Q: What does r²SCAN give for the 60° perfect dislocation in SZn (F4̄3m, cubic) (Burgers vector b = 1/2⟨110⟩, ξ = ⟨110⟩, glide on (111), lowest-energy core configuration among those tried, dipole supercell, d_core–core = 18 Å) (remark: not checked against measurements)?
A: The d_min(Zn-S) at the Zn core is 2.23 angstrom, the longest Zn–S bond length in the Zn dislocation core is 2.52 angstrom, the shortest Zn-Zn bond length at the Zn core is 2.48 angstrom and the largest Zn–Zn bond distance at the Zn core is 2.54 angstrom.